| Formula | Method | Remark | Heat of reaction at 298 K (ΔH, negative if exothermic) [kJ/mol] |
|---|---|---|---|
| gas-phase reaction TiCpEt3 → TiCpHEt2 + C2H4 | r2SCAN-D4//PBE0-D3(BJ) | not checked against measurements | 123.0 |